According to DFT-PBE, willemite-II silicon nitride (uniaxially strained by -3% along [001]) has a ρ of 3.445 g cm⁻³, a mean distance to the closest neighbouring atom of 1.749 angstrom, a minimum first-shell distance around N of 1.749 angstrom, a longest N–neighbour distance in the first coordination sphere of 1.755 angstrom and a mean ε$_{trans}$ of 1.011 %. Experiment gives unstrained Si3N4 (phase not stated) a density of 3.19 g/cm³ (theoretical density).
According to DFT-PBE, Al$_{3}$GaN$_{4}$ [P3m1] has a ρ of 3.922 g cm⁻³, a mean distance to the closest neighbouring atom of 1.916 angstrom, a unit-cell edge length a of 3.152 angstrom, a c-axis lattice parameter of 10.17 angstrom and an average distance from the Al site to its 4 nearest neighbors of 1.913 angstrom.
According to DFT-PBE, Mg$_{2}$Pb$_{4}$S$_{5}$Se [P3m1] has a ρ of 4.865 g cm⁻³, a mean distance to the closest neighbouring atom of 2.666 angstrom, a unit-cell edge length a of 4.260 angstrom, a c-axis lattice parameter of 24.25 angstrom and an average distance from the Pb site to its 4 nearest neighbors of 2.875 angstrom.
According to DFT-PBE, In$_{3}$As$_{2}$Sb [P3m1] has a ρ of 5.347 g cm⁻³, a mean distance to the closest neighbouring atom of 2.708 angstrom, a unit-cell edge length a of 4.483 angstrom, a c-axis lattice parameter of 10.99 angstrom and an average distance from the In site to its 4 nearest neighbors of 2.748 angstrom.
At the DFT (LDA) level, Hf4TiWSi2O16 [P-4m2] shows a ρ of 7.721 g cm⁻³, a mean distance to the closest neighbouring atom of 1.790 angstrom, a unit-cell edge length a of 6.596 angstrom, a c-axis lattice parameter of 6.218 angstrom and an average distance from the W site to its 4 nearest neighbors of 1.850 angstrom.
According to DFT-PBE, TaCrMo$_{4}$N$_{6}$ [P3m1] has a ρ of 9.723 g cm⁻³, a mean distance to the closest neighbouring atom of 2.150 angstrom, a unit-cell edge length a of 2.866 angstrom, a c-axis lattice parameter of 16.82 angstrom and an average distance from the Ta site to its 6 nearest neighbors of 2.206 angstrom.
According to DFT-PBE, Pb3ZnS2Se2 [I4/mmm] has a ρ of 7.175 g cm⁻³, a mean distance to the closest neighbouring atom of 2.782 angstrom, a unit-cell edge length a of 5.969 angstrom, a c-axis lattice parameter of 11.81 angstrom and an average distance from the Pb site to its 6 nearest neighbors of 3.041 angstrom.
At the DFT (LDA) level, SrCaTe2 [R-3m] shows a ρ of 4.894 g cm⁻³, a mean distance to the closest neighbouring atom of 3.163 angstrom, a unit-cell edge length a of 4.511 angstrom, a c-axis lattice parameter of 22.12 angstrom and an average distance from the Te site to its 6 nearest neighbors of 3.192 angstrom.
At the DFT-PBE level, BaPbTi$_{2}$O$_{6}$ [Fm$\bar{3}$m] shows a ρ of 6.968 g cm⁻³, a mean distance to the closest neighbouring atom of 2.165 angstrom, a unit-cell edge length a of 7.996 angstrom and an average distance from the Pb site to its 12 nearest neighbors of 2.827 angstrom.
According to DFT-PBE, ZrVN$_{2}$ [Pmmn] has a ρ of 6.660 g cm⁻³, a mean distance to the closest neighbouring atom of 2.140 angstrom, a unit-cell edge length a of 3.099 angstrom, a cell length b of 4.445 angstrom, a c-axis lattice parameter of 6.160 angstrom and an average distance from the V site to its 6 nearest neighbors of 2.159 angstrom.
At the DFT-PBEsol level, InAl2As3 [P3m1] shows a ρ of 4.428 g cm⁻³, a mean distance to the closest neighbouring atom of 2.482 angstrom, a unit-cell edge length a of 4.112 angstrom, a c-axis lattice parameter of 10.08 angstrom and an average distance from the As site to its 4 nearest neighbors of 2.520 angstrom.
According to DFT-PBE, InNbO4 [P21/c] has a ρ of 6.417 g cm⁻³, a mean distance to the closest neighbouring atom of 2.015 angstrom, a unit-cell edge length a of 5.299 angstrom, a cell length b of 5.081 angstrom, a c-axis lattice parameter of 5.254 angstrom and a cell angle beta (conventional cell) of 96.29 degrees.
According to DFT-PBE, Mg$_{5}$ZnS$_{6}$ [Cmmm] has a ρ of 2.977 g cm⁻³, a mean distance to the closest neighbouring atom of 2.587 angstrom, a unit-cell edge length a of 5.207 angstrom, a cell length b of 15.61 angstrom, a c-axis lattice parameter of 5.206 angstrom and an average distance from the S site to its 6 nearest neighbors of 2.603 angstrom.
At the DFT-PBEsol level, cubic inverse perovskite Ba$_{3}$NSb shows a ρ of 5.526 g cm⁻³, a mean distance to the closest neighbouring atom of 2.967 angstrom, a unit-cell edge length a of 5.480 angstrom and an average distance from the Sb site to its 12 nearest neighbors of 3.875 angstrom.
According to DFT-PBE, Al$_{4}$AsPTe$_{3}$ [P$\bar{6}$m2] has a ρ of 4.117 g cm⁻³, a mean distance to the closest neighbouring atom of 2.625 angstrom, a unit-cell edge length a of 8.348 angstrom, a c-axis lattice parameter of 3.987 angstrom and an average distance from the Te site to its 4 nearest neighbors of 2.723 angstrom.
According to rev-vdW-DF2, SnGe$_{3}$Se$_{4}$ [Pm] has a ρ of 5.519 g cm⁻³, a mean distance to the closest neighbouring atom of 2.614 angstrom, a unit-cell edge length a of 4.415 angstrom, a cell length b of 3.964 angstrom, a c-axis lattice parameter of 11.22 angstrom and a cell angle beta (conventional cell) of 90.44 degrees.